formula, case, theory, remark, molecular adsorption energy (negative if bound) [eV]
bare (100) face of TiN, "MoO2Cl2 adsorbed on a full inhibitor layer of hexafluoroacetylacetone (enol) (bound by Hhfac → C5HO2F6* + ½ H2; 2.8 per nm²), less one molecule per cell,, simulation cell cross-section 1.78 nm²", optB88-vdW//r²SCAN+rVV10, not checked against measurements; its electronic state is in doubt, -2.57
(0001) face of ruthenium with atomic oxygen adsorbed in one of every four hcp hollows (2×2 periodicity), "MoO2Cl2 adsorbed on a full inhibitor layer of butanethiol (bound by BuSH → C4H9S* + ½ H2; 5.7 per nm²), simulation cell cross-section 1.76 nm²", optB88-vdW//r²SCAN+rVV10, not checked against measurements, -0.66